Calculated properties

crystal	method	result
film of Nowotny–Juza LiZnP(110) on cubic Si(110), lattice match 3	r2SCAN+rVV10	work per unit area to separate the interface into two free surfaces 1.77 J m-2; shortest interatomic distance across the interface 2.30 Å; interface dipole barrier -1.44 eV
P63/mmc Zr(0001) on P63/mmc WS2(0001)	r2SCAN+rVV10	shortest interatomic distance across the interface 2.59 Å; interface dipole barrier -0.185 eV